{"compound": "Ni(iPr-dad)2 adsorbed on Ni/Si-terminated NiSi(111) precovered with 3.9 I per nm²", "system": "1.54 nm² cell, iPr-dad: 1,4-diisopropyl-1,4-diazabutadiene", "method": "rev-vdW-DF2", "longest C-C bond length in the adsorbate [angstrom]": 1.53, "longest Ni-N bond length in the adsorbate [angstrom]": 1.90, "longest C-N bond length in the adsorbate [angstrom]": 1.48}
{"compound": "C6H6 adsorbed on Mo/Si-terminated tetragonal MoSi2(110)", "method": "rev-vdW-DF2", "longest C-C bond length in the adsorbate [angstrom]": 1.41}
{"compound": "cyclo-CH2CH2CH2CH2CH2 adsorbed on Pt(111)", "method": "rev-vdW-DF2", "longest C-C bond length in the adsorbate [angstrom]": 1.55}
{"compound": "cyclo-CH(SiI)CHCHCHCH_ads at the Co/Si-terminated CoSi2(110) surface", "method": "rev-vdW-DF2", "longest C-C bond length in the adsorbate [angstrom]": 1.55}